## wurtzite gallium nitride [P6_3mc], Ga-site vacancy (V_Ga), overall spin moment 0 μB when the defect charge is +1, 1 μB when it is 0, metastable arrangement when it is 0
DD-r²SCAN results
remark: the spin is unsure; may be a broken-symmetry spin state; from an extrapolated curve; such barriers missed their lab check, and real ones can be far lower
classical hole capture barrier at charge 0 from the configuration coordinate diagram: 0.07 eV

## SiH3I on the Si-terminated IrSi(011) surface (axes b < a < c)
detailed balance with unit sticking on rev-vdW-DF2 results
remark: this method missed its lab check on binding energies; some starts fell apart, so it may be short-lived
log₁₀ of the desorption rate coefficient in s⁻¹ at 200 °C: 10.0
log₁₀ of the desorption rate coefficient in s⁻¹ at 300 °C: 10.9
log₁₀ of the desorption rate coefficient in s⁻¹ at 400 °C: 11.5